Calculated properties

| crystal | space group | system | method | E_vac − E_VBM [eV] |
|---|---|---|---|---|
| Cd2HgTe3 | Imm2 | (0 1 0)-oriented surface, 6.9 Å thick film | r2SCAN | 5.22 |